* perovskite BaZrO3 with 1 Ta for Zr and 1 N for O in 8 formula units, lowest arrangement found, stress-free, space group P4: r2SCAN+rVV10 (remark: not checked against measurements; its symmetry isn't settled) effective CN of Zr atoms 6, maximum deviation of zirconium from its ideal crystallographic position 0.02 Å, mean distance between tantalum and its coordinating neighbours 2.020 Å, min. Ta bond length 1.894 Å, effective CN of Ta atoms 5.6, maximum deviation of tantalum from its ideal crystallographic position 0.13 Å
* Mg/W-substituted SrZrO3 in the perovskite structure (1 Zr-site Mg and 1 Zr-site W per 8 f.u.), lowest-energy configuration found, relaxed to zero stress, space group P-1: r2SCAN+rVV10 (remark: not checked against measurements) effective CN of Zr atoms 6, maximum deviation of zirconium from its ideal crystallographic position 0.00 Å, mean distance between tungsten and its coordinating neighbours 1.927 Å, min. W bond length 1.890 Å, effective CN of W atoms 6, maximum deviation of tungsten from its ideal crystallographic position 0.00 Å